Within r2SCAN, TiCr2B2 (space group I4/mmm, no. 139) is found to have a quadrupole coupling size (Cr) of 4.16 MHz, a highest NQR line (Cr) of 2.08 MHz, a field gradient Vzz (B) of -0.54 ×10²¹ V/m², a field gradient's asymmetry (B) of 0.00, a quadrupole coupling size (B) of 0.527 MHz and a highest NQR line (B) of 0.263 MHz.
Within r2SCAN+rVV10, CsKTlCl3 (space group P2_1/m, no. 11) is found to have a quadrupole coupling size (K) of 1.75 MHz, a highest NQR line (K) of 0.900 MHz, a field gradient Vzz (Tl) of 8.05 ×10²¹ V/m² and a field gradient's asymmetry (Tl) of 0.59.
Within r2SCAN+rVV10, NiRu3Sb12 (space group R-3, no. 148) is found to have a quadrupole coupling size (Ru) of 36.9 MHz and a highest NQR line (Ru) of 11.1 MHz.
Within r2SCAN, CoPd2Pt (space group P4/mmm, no. 123) is found to have a quadrupole coupling size (Pd) of 22.4 MHz and a highest NQR line (Pd) of 6.73 MHz.
Within r2SCAN+rVV10, KTl2SbBr6 (space group R3) is found to have a quadrupole coupling size (Sb) of 2.24 MHz and a highest NQR line (Sb) of 0.671 MHz.
Within r2SCAN+rVV10, Rb2TcCl6 (space group Fm-3m, no. 225) is found to have a quadrupole coupling size (Tc) of 0.027 MHz, a highest NQR line (Tc) of 0.005 MHz, a field gradient Vzz (Cl) of 14.1 ×10²¹ V/m², a field gradient's asymmetry (Cl) of 0.01, a quadrupole coupling size (Cl) of 27.9 MHz and a highest NQR line (Cl) of 14.0 MHz.
Mg3Ni4In (space group P4/mmm, no. 123) was studied in r2SCAN, where its quadrupole coupling size (In) equals 10.9 MHz and its highest NQR line (In) equals 1.82 MHz.
Within r2SCAN, HfNi14Ga (space group P4/mmm) is found to have a quadrupole coupling size (Ga) of 0.846 MHz and a highest NQR line (Ga) of 0.423 MHz.
ordered Na0.5Li0.5PO3 (space group C2/c, no. 15) was studied in r2SCAN, where its quadrupole coupling size (Li) equals 0.188 MHz, its highest NQR line (Li) equals 0.095 MHz, its field gradient Vzz (P) equals -8.21 ×10²¹ V/m² and its field gradient's asymmetry (P) equals 0.39.
Within r2SCAN+rVV10, AgPb2HCl6 (space group P2_1/c, no. 14) is found to have a quadrupole coupling size (H) of 0.037 MHz and a highest NQR line (H) of 0.030 MHz.
Rb2SrCr2O8 (space group R-3m, no. 166) was studied in r2SCAN, where its quadrupole coupling size (Sr) equals 76.5 MHz, its highest NQR line (Sr) equals 12.8 MHz, its field gradient Vzz (Cr) equals 0.75 ×10²¹ V/m², its field gradient's asymmetry (Cr) equals 0.00, its quadrupole coupling size (Cr) equals 2.73 MHz and its highest NQR line (Cr) equals 1.37 MHz.
ordered BaPdSb0.5As0.5 (space group P-6m2, no. 187) was studied in r2SCAN+rVV10, where its quadrupole coupling size (Sb) equals 196 MHz, its highest NQR line (Sb) equals 58.8 MHz, its field gradient Vzz (As) equals -15.9 ×10²¹ V/m², its field gradient's asymmetry (As) equals 0.00, its quadrupole coupling size (As) equals 120 MHz and its highest NQR line (As) equals 59.8 MHz.